Computed values

formula; system; method; remark; result; lab value
scheelite-type AgReO4; -; DFT-PBEsol; -; "unit cell dimension a 5.341 Å; cell parameter along the c axis 11.32 Å; calculated density 7.366 g/cm^3; mean distance to the closest neighbouring atom 1.874 Å; average distance d_avg from Ag to the 8 nearest atoms 2.516 Å"; a = 5.35 Å (scheelite type), density = 7.05 g/cm³ (298 K)
rutile TiO2; Sb atom occupying a Ti lattice site, site fraction 1/8; PBE0; doubtful; "total spin moment per cell 0.500 μB; highest spin moment of any atom 0.074 μB"; -